Computed values

Within PET-OMAD-S (machine-learned potential), K9Ba9Sb8Te in R3m (far configuration) is found to have an interaction energy of the pair (negative for attraction) of 0.206 eV.